CoHfB (space group P6̄2m, hexagonal) was studied in DFT-LDA (remark: doubtful: the average over energy may be far from the value at the Fermi level itself, and can even change the other way), where its density of states within about 0.4 eV of the Fermi level equals 0.431 states/eV per atom.
Within GGA-PBEsol, Hg substituting for Au in AuCuSn2 (space group P-3m1) (16.7% Hg) (remark: doubtful: differences from other cells or methods may come from unequal k-meshes, smearings or other settings) is found to have a density of states within about 0.4 eV of the Fermi level of 0.354 states/eV per atom.
The neutral point defect V(N) (site 4 of 4) in Nb₄TaCN₄ (space group P3m1, trigonal) (40-atom cell) was studied in GGA-PBE, where its density of states within about 0.4 eV of the Fermi level equals 0.287 states/eV per atom.
The point defect Hg(Tl) in L12 Tl₃La (space group Pm3̄m, cubic) (1 in 24) was studied in r2SCAN meta-GGA (remark: doubtful), where its density of states within about 0.4 eV of the Fermi level equals 0.426 states/eV per atom.
A neutral W vacancy (site 1 of 3) in TaW3N4 (space group C2) (24-atom cell) was studied in LAK, where its density of states within about 0.4 eV of the Fermi level equals 0.269 states/eV per atom.
Within GGA-PBEsol, the point defect Br(Se) in SnLiTeSe (space group R3m, rhombohedral) (14.3% Br) is found to have a density of states within about 0.4 eV of the Fermi level of 0.357 states/eV per atom.
The point defect Cl(S) (next to 3 Nb) in WNbS₄ (space group P6̄m2, hexagonal) (6.25% Cl) was studied in PBE+D3(BJ), where its density of states within about 0.4 eV of the Fermi level equals 0.278 states/eV per atom.
Within r2SCAN+D3(BJ), Cu substituting for Zn in ZnAg3 (space group P63/mmc) (16.7% Cu) (remark: doubtful) is found to have a density of states within about 0.4 eV of the Fermi level of 0.252 states/eV per atom.
The point defect Se(N) (next to 5 Hf and 1 Zr) in ZrHf₅N₆ (space group C2/m, monoclinic) (16.7% Se) was studied in GGA-PBEsol, where its density of states within about 0.4 eV of the Fermi level equals 0.340 states/eV per atom.
Within GGA-PBEsol, FeScHf₅Sb₂ (space group Amm2, orthorhombic) is found to have a density of states within about 0.4 eV of the Fermi level of 0.769 states/eV per atom and an energy of mixing from Sc6FeSb2 and Hf6FeSb2 in the P-62m structure of 33.91 meV/atom.
Within r2SCAN meta-GGA, the point defect W(Hf) in C15 Zn₂Hf (space group Fd3̄m, cubic) (1 in 8) is found to have a density of states within about 0.4 eV of the Fermi level of 0.812 states/eV per atom.
Within r2SCAN meta-GGA, Al₃FeLu₂ (space group R3̄m, rhombohedral) is found to have a density of states within about 0.4 eV of the Fermi level of 0.663 states/eV per atom, a spin polarisation near the Fermi level of -13.19 % and a largest spin moment on one atom of 2.695 μB.
Al₂Ga₂N₃P (space group P3m1, trigonal) was studied in GGA-PBEsol, where its density of states within about 0.4 eV of the Fermi level equals 0.075 states/eV per atom.
The neutral point defect Liᵢ in RhLi (space group P6̄m2, hexagonal) (36-atom cell) was studied in GGA-PBE, where its density of states within about 0.4 eV of the Fermi level equals 0.628 states/eV per atom.
Within GGA-PBE, Li2AgSn (space group F-43m) is found to have a density of states within about 0.4 eV of the Fermi level of 0.264 states/eV per atom.
GeSi₃C₃Sn (space group Cm, monoclinic) was studied in vdW-DF-C09, where its density of states within about 0.4 eV of the Fermi level equals 0.116 states/eV per atom.
Within DFT-LDA, the point defect Br(Te) (next to 3 Zr) in TaZrTe₄ (space group P3̄m1, trigonal) (6.25% Br) is found to have a density of states within about 0.4 eV of the Fermi level of 0.497 states/eV per atom.
The point defect N(C) (next to 1 Mo and 3 Si) in MoSiC₂ (space group P6₃mc, hexagonal) (25% N) was studied in r2SCAN meta-GGA, where its density of states within about 0.4 eV of the Fermi level equals 0.475 states/eV per atom.
Within PW91, Hf₅Si₃ (space group P6₃/mcm, hexagonal) is found to have a density of states within about 0.4 eV of the Fermi level of 0.490 states/eV per atom.
Within RPBE, Ti₂HfN₃ (space group P3̄m1, trigonal) is found to have a density of states within about 0.4 eV of the Fermi level of 0.398 states/eV per atom.
The point defect Ga(Ti) in TiCdAg₂O₄ (space group P3̄m1, trigonal) (1 in 4) was studied in GGA-PBE, where its density of states within about 0.4 eV of the Fermi level equals 0.636 states/eV per atom.
C substituting for B in ScCo3B2 (space group P6/mmm) (8.33% C) was studied in GGA-PBEsol, where its density of states within about 0.4 eV of the Fermi level equals 0.552 states/eV per atom.
The point defect Sb(S) in Cd₃SSe₂ (space group P3̄m1, trigonal) (1 in 4) was studied in optB88-vdW, where its density of states within about 0.4 eV of the Fermi level equals 0.258 states/eV per atom.
NbTiCN (space group P3m1, trigonal) was studied in r2SCAN meta-GGA, where its density of states within about 0.4 eV of the Fermi level equals 0.586 states/eV per atom.
The neutral point defect V(S) in ullmannite (nickel antimony sulfide) (24-atom cell) was studied in GGA-PBEsol, where its density of states within about 0.4 eV of the Fermi level equals 0.461 states/eV per atom.
Within r2SCAN+rVV10, the neutral point defect V(Ge) (site 2 of 2) in Ge₂InSbTe₅ (space group P3m1, trigonal) (36-atom cell) (remark: doubtful: the average over energy may be far from the value at the Fermi level itself, and can even change the other way) is found to have a density of states within about 0.4 eV of the Fermi level of 0.289 states/eV per atom.
Within PBE+D3(BJ), MoVS4 (space group P-6m2) is found to have a density of states within about 0.4 eV of the Fermi level of 0.296 states/eV per atom, a spin polarisation near the Fermi level of -18.99 % and a largest spin moment on one atom of 0.603 μB.
Within PBE+D3(BJ), the neutral point defect Se(Nb) in MoNbSe₄ (space group P6̄m2, hexagonal) (24-atom cell) is found to have a density of states within about 0.4 eV of the Fermi level of 0.248 states/eV per atom.
Within DFT-LDA, VWS₄ (space group P6̄m2, hexagonal) is found to have a density of states within about 0.4 eV of the Fermi level of 0.383 states/eV per atom, a spin polarisation near the Fermi level of -5.75 % and a largest spin moment on one atom of 0.276 μB.
Pb substituting for Sn in A15 V3Sn (space group Pm-3n) (25% Pb) was studied in LDA (VWN) (remark: doubtful), where its density of states within about 0.4 eV of the Fermi level equals 1.219 states/eV per atom.
Within GGA-PBE, C substituting for B in AlB2-type VB2 (space group P6/mmm) (1 in 16) is found to have a density of states within about 0.4 eV of the Fermi level of 0.428 states/eV per atom.
Within WC, Cu₅Ca (space group P6/mmm, hexagonal) is found to have a density of states within about 0.4 eV of the Fermi level of 0.399 states/eV per atom.